Simulation summary

According to r²SCAN+rVV10, PaKCs2Se4 in #10 has a shear modulus of 15.3 GPa, a Young's modulus of 38.7 GPa, a Poisson ratio of 0.26, a density of 4.98 g/cm³, a hydrostatic bulk modulus of 26.9 GPa and a universal anisotropy index of 0.65. According to r²SCAN, Pd5Te in #12 has a shear modulus of 25.2 GPa, a Young's modulus of 71.6 GPa, a Poisson ratio of 0.42, a density of 11.3 g/cm³, a hydrostatic bulk modulus of 152 GPa and a universal anisotropy index of 22. At the r²SCAN level, GaRu8Fe4Si3 in #166 shows a shear modulus of 133 GPa, a Young's modulus of 341 GPa, a Poisson ratio of 0.28, a density of 9.63 g/cm³, a hydrostatic bulk modulus of 260 GPa and a universal anisotropy index of 0.08. According to r²SCAN+rVV10, C5H6CoO4 in #13 has a shear modulus of 9.2 GPa, a Young's modulus of 23.8 GPa, a Poisson ratio of 0.29, a density of 2.15 g/cm³, a hydrostatic bulk modulus of 16.4 GPa and a universal anisotropy index of 2.7.